DFT results

1. silicon dangling bond with three silicon neighbors after chlorine addition, close to the interface of Al2O3 with Si(001), 0.9 Å into the silicon from its upper (001) interface with Al2O3 (interface 1): HSE06 (remark: one site in one model; one charge is only metastable; a lower structure may be missing; the passivant also bonds to other atoms; the passivant doesn't stay bonded at the defect; the defect moves or rebonds away from this site; this method missed its lab check) trap energy E_T − E_V for the 0/-2 transition, referenced to the Si valence band 1.36 eV
2. O vacancy with added 2 H near the interface of Si4O5N2 on Si(001), within non-crystalline Si4O5N2, 0.3 Å from interface no. 1: HISS (remark: one site in one model; a metastable level in HSE06; the passivant doesn't stay bonded at the defect; the same calculation in HSE06 missed its lab check) trap energy E_T − E_V for the +2/+1 transition, referenced to the Si valence band 0.28 eV